Cr replacing Mg in layered hexagonal MgMoN₂ (1-in-8 replacement) was studied in TASK, where its net spin moment of the cell equals 3.999 μB and its largest spin moment on one atom equals 3.508 μB. Within LDA, Hf2TiN2 in C2/m is found to have a density of states within about 0.4 eV of the Fermi level of 0.454 states/eV per atom. A neutral Al vacancy defect in LiTaCoAl in F4̄3m, No. 216 (32-atom supercell, referenced to the pure elements) was studied in MACE-MPA-0 (machine-learned potential), where its formation energy equals 3.82 eV. Within PBEsol, Zr₃Co₂PtAl₃(101̄0) in P6̄2m, No. 189 (18.0 Å thick film) is found to have a surface energy of 2.31 J/m². Zr replacing W (site 1 of 2) in TaW₂MoP₄ in P3m1, No. 156 (1-in-8 replacement) was studied in r2SCAN, where its substitution energy equals -1.94 eV. Within AM05, CsBr2 in C2/m is found to have a formation energy of -1.31 eV per atom. A (001) surface slab of yttrium oxide (Y₂O₃) (film thickness ~13 Å) was studied in PBEsol+SOC, where its electron affinity equals 1.59 eV. Within r2SCAN, Y₁₂Sc₁₂ON₂₃ in C2, No. 5 is found to have a lattice constant a of 10.54 Å, a lattice constant b of 14.06 Å and a lattice constant c of 9.448 Å. Within PBEsol, the (100) surface of Cs2UO4 in I4/mmm (8.7 Å film) is found to have an ionization potential of 3.57 eV. A neutral Si vacancy defect in Zr₆FeSi₂ in P31m, No. 157 (27-atom supercell, referenced to the pure elements) was studied in HSE06 (remark: doubtful: it includes the strain energy of another functional's geometry), where its formation energy equals 3.60 eV. Within WC, Ag replacing Cd in CdSnGe₂O₇ in Imma, No. 74 (1-in-4 replacement) is found to have a net spin moment of the cell of 1 μB and a largest spin moment on one atom of 0.418 μB. Within r2SCAN+SOC, the (010) surface of CdHgZnSe3 in Cm (8.4 Å film) (remark: doubtful: it includes the strain energy of another functional's geometry) is found to have a surface energy of 0.29 J/m². CsCaInBr₆ in P312, No. 149 was studied in HSE06 (remark: doubtful), where its hole mass (harmonic mean over directions) equals 5.349 m_e. Within HSEsol, Ga replacing Cu in Pd₆AuCu₂Sn₃ in Pmmm, No. 47 (with 25% gallium) is found to have a density of states within about 0.4 eV of the Fermi level of 0.318 states/eV per atom. Within HSE06, ordered Ga₀.₂Al₀.₈N(110) in I4/m, No. 87 (18.3 Å thick film) is found to have a theoretical smallest direct gap of 3.613 eV. Mo replacing Ga (4-fold site) in α-Ga₄GeO₈ in C2/m, No. 12 (with 8.33% molybdenum) was studied in r2SCAN, where its net spin moment of the cell equals 1.002 μB. Pd replacing Cu in Cu₃AsS₄ in P4̄3m, No. 215 (with 16.7% palladium) was studied in HSE06, where its density of states within about 0.4 eV of the Fermi level equals 0.171 states/eV per atom. Within vdW-DF-C09, V₈Au(101) in I4/mmm, No. 139 (11.6 Å thick film) is found to have a density of states within about 0.2 eV of the Fermi level of 1.244 states/eV per atom. CoCu₅Al₄(010) in C2/m, No. 12 (4.0 Å thick film) was studied in PBEsol, where its spin polarisation near the Fermi level equals -2.87 % and its largest spin moment on one atom equals 0.606 μB. Within vdW-DF2, Mg replacing Cu in copper germanium sulfide (Cu₂GeS₃) in Imm2, No. 44 (1-in-10 replacement) (remark: doubtful: it includes the strain energy of another functional's geometry) is found to have a substitution energy of -2.28 eV. Within LDA, a neutral In vacancy (site 1 of 2) in In2Ga2S3Te in P3m1 (32-atom cell, from the pure elements) (remark: doubtful: it includes the strain energy of another functional's geometry) is found to have a formation energy of 3.39 eV. A neutral Zn vacancy (site 2 of 6) in MgZn6Se5Te2 in R3m (42-atom cell) was studied in r2SCAN+D4 (remark: doubtful), where its net spin moment of the cell equals 0.222 μB and its largest spin moment on one atom equals 0.042 μB. A neutral Zn vacancy defect in Sr₂RhZn in R3m, No. 160 (supercell size: 28 atoms) was studied in r2SCAN, where its density of states within about 0.4 eV of the Fermi level equals 0.563 states/eV per atom. Within PET-OMat-S (machine-learned potential), Zn substituting for In in InAuZrTe3 in P-1 (1 in 6) is found to have a substitution energy of 0.89 eV. Within PBEsol, Ir₂Co₅ in R3̄m, No. 166 is found to have a theoretical band gap of 0.00 eV. ScHfAg(001) in Pnma, No. 62 (6.0 Å thick film) was studied in MACE-MPA-0 (machine-learned potential), where its surface energy equals 1.98 J/m². Within HSE06, a neutral P-on-Si antisite in Y₄SiPTe₂ in P2/m, No. 10 (32-atom supercell, referenced to the pure elements) (remark: doubtful: it includes the strain energy of another functional's geometry) is found to have a formation energy of -1.84 eV. Within PBEsol, a neutral Hf-on-Pt antisite in HfPtNiZn in I-4m2 (32-atom cell) is found to have a density of states within about 0.4 eV of the Fermi level of 0.539 states/eV per atom. TaPt in P4/mmm, No. 123 was studied in MACE-MPA-0 (machine-learned potential), where its elastic constant C44 equals 134.1 GPa, its Poisson's ratio (Hill average) equals 0.320, its longitudinal speed of sound in a polycrystal equals 4.653 km/s, its transverse speed of sound in a polycrystal equals 2.396 km/s and its elastic Debye temperature equals 314.6 K. Al₁₆P₁₀SiAs₅ in Cc, No. 9 (pair in the far arrangement) was studied in PET-OMat-S+D3(BJ) (machine-learned potential), where its interaction energy of the pair (negative for attraction) equals 0.199 eV. LiSc₂NbO₆ in R3, No. 146 was studied in mBEEF, where its theoretical widest gap near the Fermi level equals 4.388 eV and its theoretical gap between filled and empty levels equals 4.388 eV. Within r2SCAN-L, a substitutional Pd dopant (12-fold site) in tungsten (W) in Pm3̄n, No. 223 (1-in-32 replacement) (remark: doubtful: it includes the strain energy of another functional's geometry) is found to have a substitution energy of 0.56 eV.